{"formula": "OH-terminated α-cristobalite SiO2(101) with 4.9 single Si-OH groups per nm²", "case": "band of the O-H stretch of hydrogen-bonded OH bonded to Si and Zr (one mode per cell) at the reacting site after the step O-SiMe3* + ZrCl4 → O-ZrCl3* + SiMe3Cl (earlier: SiMe3(NMe2) binds at O-H and loses NMe2 as HNMe2), in-plane cell area of 1.6 nm²", "xc": "rev-vdW-DF2", "remark": "the product may have lower forms", "average length of the bonds undergoing the stretching vibration [Å]": 0.988}